SiF on Si-terminated C54 TiSi$_{2}$(111) with 8.8 preadsorbed Si atoms per nm², 1.36 nm² cell by r²SCAN+rVV10//rev-vdW-DF2 (remark: the same calculation in rev-vdW-DF2 missed its lab check on clean surfaces; an adsorbed state may be short-lived) → change in adsorption energy relative to the clean surface (positive = weaker binding) 0.26 eV